Calculated properties

HfSiO4 (space group I41/amd), vacancy of O next to interstitial H, charge -2, C1 symmetry, atom: the defect's H, with 2 Hf, 1 Si and 1 O as neighbours / r2SCAN meta-GGA / maximum eigenvalue of the atom's 3×3 on-site Hessian block (all other atoms frozen) 10.9 eV/Å² / on-site force constant along the intermediate principal axis (all other atoms fixed) 4.13 eV/Å² / on-site IFC (softest axis, other atoms fixed) 3.08 eV/Å² / harmonic zero-point energy difference (H minus D) 66 meV
Mo (molybdenum) (space group Im3̄m), freestanding 1.18 nm thick membrane with (111) surface orientation, made, conduction along [12̄1] at 300 K, 13 atomic planes thick / RPBE on rescaled r2SCAN geometries (remark: not checked against measurements) / ballistic electrical conductance per unit width with a rigid +0.1 eV shift of the Fermi level 6.36 G₀/nm
CuAl2 (space group I4/mcm), Cd on Al's site / RPBE on r2SCAN geometries (remark: not checked against measurements) / heat of solution of cadmium (references: bulk Cd and bulk Al) 0.74 eV
an extra Co atom in amorphous MgSiO3, Fermi level at mid-gap / r2SCAN meta-GGA (remark: not checked against measurements; a learned potential made the glass) / lowest-energy charge state 1 e
amorphous Ga2O3, Ga atom (bonded to 4 O; 2.29 Å from the defect) at interstitial H (charge +1; as a hydroxyl; nearest metals Ga at 2.3 Å, Ga at 2.4 Å, Ga at 2.4 Å, Ga at 2.5 Å and Ga at 2.9 Å) / r2SCAN meta-GGA (remark: such values missed their lab check; a learned potential made the glass) / ⁷¹Ga QCC (C_Q) -12.5 MHz / asymmetry parameter of the nuclear quadrupole interaction 0.66
H-terminated AlN(0001) apart from the reaction site, reaction AlCH3(g) + NH2* → NH(AlH(CH3))* (insertion in a surface bond) at a surface Al atom, H coverage of 3/4 monolayer, adjacent Al-H group, surface supercell of 1.00 nm² / rev-vdW-DF2//r2SCAN+rVV10 (remark: not checked against measurements; the path was followed in a higher electronic state; the surface has already gained unpaired spins; the surface rearranged as it relaxed) / E_ads of the unreacted molecule (negative = bound) -1.90 eV
polar orthorhombic (Pca21) HfO2 with Sc on 6.25% of the cation sites and P on 6.25% of the cation sites, stress-free, one quasi-random Hf28Sc2P2O64 cell / r2SCAN+rVV10 (remark: not checked against measurements; uncertain, as one strain is very soft) / VRH bulk modulus 192 GPa / polycrystalline shear modulus in the Hill approximation 85 GPa
clean GaAs(110), F atom (bonded to W; one of 6 alike) of intact adsorbed WF6, surface coverage 0.74 nm⁻² / r2SCAN ΔSCF on r2SCAN+rVV10 geometries (remark: its lab check passed, but had no case like this; less sure, as electrons probably drifted into a level that the hole pulls down) / EB(F 1s) (adsorbate-free surface E_vac = 0, calibrated to one experimental line) 690.11 eV
aqueous cleavage of the Si-O bond of Si(OH)2F-OH by HF2⁻ with NH4⁺, 3 additional explicit water molecules, 1 M preassociated etchant, associative pathway / DLPNO-CCSD(T)/CBS//B3LYP-D4 plus ωB97M-V/SMD solvation (remark: this method missed its lab check; in ωB97M-V/SMD it lies below a neighboring minimum, so is no barrier from that side) / ΔG of TS2 vs. separated reactants (H transfer, 25 °C) 22.8 kJ mol⁻¹
In-Ga-Zn oxide (amorphous, 2:1:1 metal atomic ratio), O atom (neighbours Ga at 1.86 Å (which has 4 O), Ga at 1.95 Å (5 O), Ga at 1.97 Å (4 O)), defect-free, melt-quenched sample 7, broadened by 1 eV, energy scale aligned to the experimental peak of ZnO / LAK with a full core hole on r2SCAN geometries (remark: not checked against measurements; a learned potential made the glass) / maximum cross section σ_max of the sole O K-edge absorption peak 1.28 Mb
clean Si₀.₇₅Ge₀.₂₅(001) with the 2×1 reconstruction, band of the bend of SiH bonded to Ge and two Si (2 modes per cell) at the reacting site after the step Si2H6(g) → Si2H5* + H* (at the two atoms of one dimer (bare Si and bare Si)), cell covering 2.4 square nanometres / r2SCAN+rVV10 (remark: not checked against measurements; the product may have lower forms) / out-of-plane IR intensity per cell 0.2 km/mol
In-Ga-Zn oxide (amorphous, 3:1:1 metal atomic ratio), In atom (bonded to 5 O; 3.52 Å from the defect) at an O vacancy (charge +2; the missing O was bonded to 2 In and 1 Ga; nearest metals Ga at 2.1 Å, In at 2.2 Å, In at 2.3 Å, In at 3.1 Å and Zn at 3.4 Å) / LAK on r2SCAN geometries (remark: such values missed their lab check, which had only other elements; a learned potential made the glass) / C_Q (e²qQ/h) of ¹¹⁵In -238 MHz
adsorbate-free Co (0001) facet, surface Co atom (bonded to H and 9 Co; level with the adsorbate-free surface's top heavy atom; one of 2 alike) beside the adsorbed product of the step GeH4 → GeH3* + H*, surface coverage 1.19 nm⁻² / r2SCAN on r2SCAN+rVV10 geometries (remark: the product may have lower forms) / Co Bader charge (ground state) 0.06 e / atoms-in-molecules (AIM) charge on Co with the core vacancy present and its charge counted -0.05 e / ground-state local spin moment of Co 1.80 μ_B / spin moment on the cobalt atom in the core-hole final state 0.47 μ_B
NaCl (sodium chloride) (space group Fm3̄m), tensile loading in the [111] direction, uniaxial stress state / r2SCAN meta-GGA (remark: past the first instability in r2SCAN) / transverse strain ε⊥ orthogonal to [11̄0] and the load under an applied tensile strain of 52.5% 0.4 % / transverse strain ε⊥ orthogonal to [11̄0] and the load under an applied tensile strain of 55% 1.1 % / transverse strain ε⊥ orthogonal to [11̄0] and the load under an applied tensile strain of 57.5% 1.8 % / transverse strain ε⊥ orthogonal to [11̄0] and the load under an applied tensile strain of 60% 2.7 %
hydrolysis of the Si–O bond of Si(CH₃)(OH)₂-OSiH₃ (a low-k organosilicate cluster model) in aqueous solution, 1 extra explicit H2O, pure water with no added etchant, direct, adduct-free / LC-ωPBE-D3(BJ)/SMD//B3LYP-D4 (remark: this method missed its lab check) / Gibbs free energy barrier at 25 °C (largest rise from the reactants or any preceding minimum) 128.3 kJ mol⁻¹ / log10(k_Eyring/s⁻¹) per bond at 25 °C in pure water -9.7
fluorinated monoclinic HfO2(-111), with 18.3 F per nm², then modified (O replaced by 2 F: 2.3 per nm²), recoil ejection of HfF4 from the surface, outward-normal kick to the whole HfF₄ group incl. shared ligands, 3 Hf-F and 2 F-Hf bonds to the surface, Hf 1.52 Å below the highest atom, 1.31 nm² cell, 0 K, single trajectory at 10.42 eV recoil / r2SCAN molecular dynamics (remark: may be off, as the trajectory didn't conserve energy well) / maximum restoring force on HfF₄ 5.06 eV/Å / Δz(HfF₄) at peak force 0.77 Å / ejection angle from the surface normal as the HfF₄ clears the surface 55 ° / surface-parallel component of the HfF₄ translational energy at escape 1.09 eV / internal kinetic energy of HfF₄ at the moment of escape 1.77 eV / kinetic energy in the slab upon escape of the HfF₄ species 2.10 eV